First-principles data

amorphous InGaZnO4, Ga atom (bonded to 4 O at 1.83 to 1.93 Å) (the higher in coupling of 2 such), defect-free, quenched sample 3
functional: r²SCAN with semicore states
remark: such values missed their lab check; a learned potential made the glass
⁷¹Ga C_Q: 17.8 MHz